Computed values

compound & case & method & remark & quadrupole coupling C_Q of ¹⁷O [MHz] \\
\hline
amorphous InZnO_x (In/Zn = 1/1) & O atom (bonded to 3 In and 1 Zn; 3.80 Å from the defect) at interstitial H (charge +1; as a hydroxyl; nearest metals Zn at 2.4 Å, Zn at 2.6 Å, In at 2.6 Å, In at 2.8 Å and In at 3.0 Å) & HSE06 on r2SCAN geometries & such values missed their lab check; a learned potential made the glass & -1.59 \\